Calculated properties

YAu2Al4Si [P4/nmm, no. 129] by DFT (r2SCAN) -> near-Fermi-level density of states (DOS, window half-width ≈ 0.4 eV) 0.203 states/eV per atom
Y3PdAl5 [P31m, no. 157], point defect V_Al^{0} (6-fold site), 27-atom supercell by DFT (r2SCAN) -> near-Fermi-level density of states (DOS, window half-width ≈ 0.4 eV) 0.383 states/eV per atom
Sn3Si3CGe5 [Cm, no. 8] by DFT-PBEsol -> near-Fermi-level density of states (DOS, window half-width ≈ 0.4 eV) 0.073 states/eV per atom
Ba6PdAu2Ag [R3, no. 146], point defect Pd_i^{0}, 30-atom supercell by vdW-DF2 -> near-Fermi-level density of states (DOS, window half-width ≈ 0.4 eV) 0.675 states/eV per atom